{"compound": "chalcopyrite CuInSe2", "space_group": "I-42d, No. 122", "system": "substitutional Si on the In site, 12.5% Si-doped", "method": "PBEsol", "theoretical ε(lowest unoccupied) − ε(highest occupied) [eV]": 0.000}
{"compound": "Sn4GeSeTe4", "space_group": "Cm, No. 8", "system": "neutral Se-on-Sn antisite defect (site 3 of 4), supercell size: 30 atoms", "method": "PBE", "theoretical ε(lowest unoccupied) − ε(highest occupied) [eV]": 0.000}
{"compound": "graphite (C)", "space_group": "P63/mmc, No. 194", "system": "B at a substitutional site (site 1 of 2), site fraction 1/36", "method": "rev-vdW-DF2", "remark": "doubtful", "theoretical ε(lowest unoccupied) − ε(highest occupied) [eV]": 0.000}
{"compound": "cubic SrSi2", "system": "substitutional Ga on the Si site, site fraction 1/16", "method": "r2SCAN+rVV10", "theoretical ε(lowest unoccupied) − ε(highest occupied) [eV]": 0.000}
{"compound": "Ge2N2O", "space_group": "Cm, No. 8", "system": "neutral vacant N site, supercell size: 30 atoms", "method": "PBE0", "theoretical ε(lowest unoccupied) − ε(highest occupied) [eV]": 1.811, "net spin magnetic moment per cell [μ_B]": 1, "largest local magnetic moment (spin contribution) [μ_B]": 0.203}
{"compound": "Na3Li3Bi2", "space_group": "P-6m2", "system": "Se substituting for Bi (next to 2 Li and 9 Na), 1 in 6", "method": "PBE", "theoretical ε(lowest unoccupied) − ε(highest occupied) [eV]": 0.000}
{"compound": "BiCrO3", "space_group": "R32, No. 155", "system": "neutral vacant O site (6-fold site), supercell size: 30 atoms", "method": "PBE", "theoretical ε(lowest unoccupied) − ε(highest occupied) [eV]": 0.019}
{"compound": "Sn3SSe3Te2", "system": "substitutional As on the Se site (site 3 of 3) in a sheet, 11.1% As-doped", "method": "PBEsol+D3(BJ)", "theoretical ε(lowest unoccupied) − ε(highest occupied) [eV]": 0.000}
{"compound": "In8RuP6As3", "space_group": "Cm, No. 8", "system": "distant pair", "method": "PBEsol", "theoretical ε(lowest unoccupied) − ε(highest occupied) [eV]": 0.000}
{"compound": "ScAlO3", "space_group": "R3c, No. 161", "system": "neutral vacant O site, supercell size: 70 atoms", "method": "PBE0", "theoretical ε(lowest unoccupied) − ε(highest occupied) [eV]": 3.913}
{"compound": "beta-Ge3N4", "space_group": "P63/m, No. 176", "system": "substitutional Si on the Ge site, site fraction 1/12", "method": "HSE06@PBE", "theoretical ε(lowest unoccupied) − ε(highest occupied) [eV]": 3.844}
{"compound": "BiTe", "space_group": "P-3m1", "system": "Se substituting for Te (site 2 of 3), 5.56% Se", "method": "revPBE+D3(BJ)", "theoretical ε(lowest unoccupied) − ε(highest occupied) [eV]": 0.070}
{"compound": "NiBi2TiS6", "space_group": "R3, No. 146", "system": "substitutional Ge on the Bi site (site 2 of 2), site fraction 1/8", "method": "PBE", "remark": "not the ground state; doubtful: the moment doesn't fit the electron count, so bands are partly filled on this k-mesh", "theoretical ε(lowest unoccupied) − ε(highest occupied) [eV]": 0.000}
{"compound": "In2Ga4PAs5", "space_group": "Pm", "system": "Ti substituting for In (next to 2 As and 2 P), 1 in 4", "method": "HSE06", "theoretical ε(lowest unoccupied) − ε(highest occupied) [eV]": 0.951, "net spin magnetic moment per cell [μ_B]": 1, "largest local magnetic moment (spin contribution) [μ_B]": 0.887}
{"compound": "BaCd2CSe", "space_group": "P3m1", "system": "neutral O interstitial, under -1% of biaxial strain in the (0001) plane (on the ordered crystal's own axes), 30-atom cell", "method": "PBE", "theoretical ε(lowest unoccupied) − ε(highest occupied) [eV]": 0.000}
{"compound": "TiSn2Se6", "space_group": "P-3m1, No. 164", "system": "neutral F interstitial, supercell size: 36 atoms", "method": "rev-vdW-DF2", "theoretical ε(lowest unoccupied) − ε(highest occupied) [eV]": 0.000}
{"compound": "NiPS3", "space_group": "C2/m, No. 12", "system": "neutral C interstitial, supercell size: 30 atoms", "method": "rVV10", "theoretical ε(lowest unoccupied) − ε(highest occupied) [eV]": 0.000}
{"compound": "ZnGeN2", "space_group": "P3m1, No. 156", "system": "substitutional Fe on the Ge site, site fraction 1/9", "method": "LDA", "remark": "doubtful: the moment doesn't fit the electron count, so bands are partly filled on this k-mesh", "theoretical ε(lowest unoccupied) − ε(highest occupied) [eV]": 0.000}
{"compound": "Cu2ZnSnSSe3", "space_group": "Cm, No. 8", "system": "substitutional As on the Se site (site 1 of 2), site fraction 1/12", "method": "rSCAN", "theoretical ε(lowest unoccupied) − ε(highest occupied) [eV]": 0.000}
{"compound": "LiOH", "space_group": "P4/nmm, No. 129", "system": "substitutional Pd on the Li site, -1% (001) epitaxial strain, dopant fraction 1/8", "method": "HSE06", "theoretical ε(lowest unoccupied) − ε(highest occupied) [eV]": 2.575, "net spin magnetic moment per cell [μ_B]": 1, "largest local magnetic moment (spin contribution) [μ_B]": 0.761}
{"compound": "Y3AlN4", "space_group": "R-3m, No. 166", "system": "substitutional C on the N site (next to 6 Y), site fraction 1/16", "method": "PBE", "remark": "doubtful: the moment doesn't fit the electron count, so bands are partly filled on this k-mesh", "theoretical ε(lowest unoccupied) − ε(highest occupied) [eV]": 0.000}
{"compound": "epsilon-FeSi", "method": "PBEsol", "theoretical ε(lowest unoccupied) − ε(highest occupied) [eV]": 0.125}
{"compound": "3C-SiC", "system": "substitutional Al on the Si site, site fraction 1/16", "method": "PBE0", "theoretical ε(lowest unoccupied) − ε(highest occupied) [eV]": 0.000, "largest local magnetic moment (spin contribution) [μ_B]": 0.077}
{"compound": "Mo2Se3Te", "space_group": "P3m1, No. 156", "system": "neutral native Te interstitial, supercell size: 24 atoms", "method": "PBE+D3(BJ)", "theoretical ε(lowest unoccupied) − ε(highest occupied) [eV]": 0.000}
{"compound": "ZnSnPAs", "space_group": "Pmm2, No. 25", "method": "PBE+D3(BJ)", "theoretical ε(lowest unoccupied) − ε(highest occupied) [eV]": 0.000}
{"compound": "SnGe3Si8", "space_group": "P3m1", "system": "neutral Si vacancy (site 3 of 8), 36-atom cell", "method": "PW91", "theoretical ε(lowest unoccupied) − ε(highest occupied) [eV]": 0.000}
{"compound": "SiGe15", "space_group": "P3m1, No. 156", "system": "substitutional Bi on the Ge site (site 2 of 15), 6.67% Bi-doped", "method": "PBEsol", "theoretical ε(lowest unoccupied) − ε(highest occupied) [eV]": 0.000}
{"compound": "Cd8S7Se", "space_group": "Cmmm", "system": "neutral S vacancy (site 2 of 3), 32-atom cell", "method": "PBEsol", "theoretical ε(lowest unoccupied) − ε(highest occupied) [eV]": 0.000}
{"compound": "Si", "space_group": "Ia-3, No. 206", "method": "HSE06", "theoretical ε(lowest unoccupied) − ε(highest occupied) [eV]": 0.000}
{"compound": "WMoSeTe3", "space_group": "P3m1, No. 156", "system": "neutral Se-on-Mo antisite defect, supercell size: 24 atoms", "method": "PBE", "theoretical ε(lowest unoccupied) − ε(highest occupied) [eV]": 0.000}
{"compound": "TiO2", "space_group": "Imma", "system": "N substituting for O (site 1 of 2), under +3% of biaxial strain in the (100) plane, 2.78% N", "method": "HSE03", "theoretical ε(lowest unoccupied) − ε(highest occupied) [eV]": 2.058, "net spin magnetic moment per cell [μ_B]": 1, "largest local magnetic moment (spin contribution) [μ_B]": 0.598}
{"compound": "SrHfSb2Te2", "space_group": "P4mm, No. 99", "system": "substitutional Sn on the Sb site, site fraction 1/8", "method": "r2SCAN+rVV10", "theoretical ε(lowest unoccupied) − ε(highest occupied) [eV]": 0.000}